Compound & Symmetry & Case & Method & Remark & Result \\
\hline
corundum (Al$_2$O$_3$) & - & substitutional zinc on the aluminum site neighboring substitutional germanium on the aluminum site, charge state 0 & r2SCAN & such values missed their lab check & initial-state O 1s binding-energy shift from the perfect crystal (mean over 3 atoms 1.5 Å from the defect's centre) 0.16 eV; initial-state O 1s binding-energy shift from the perfect crystal (mean over 3 atoms 2.7 Å from the defect's centre) -0.24 eV; initial-state O 1s binding-energy shift from the perfect crystal (mean over 3 atoms 2.9 Å from the defect's centre) 0.58 eV; initial-state O 1s binding-energy shift from the perfect crystal (mean over 2 atoms 4.6 Å from the defect's centre) -0.19 eV \\
β-Ga$_2$O$_3$ & C2/m, no. 12 & substitutional platinum on the gallium site, charge state -1, at the Ga site coordinated by 6 O at 1.94–2.07 Å & r2SCAN & such values missed their lab check & initial-state O 1s binding-energy shift from the perfect crystal (one atom 4.8 Å from the defect's centre) -0.57 eV; initial-state O 1s binding-energy shift from the perfect crystal (one atom 5.0 Å from the defect's centre) -0.56 eV \\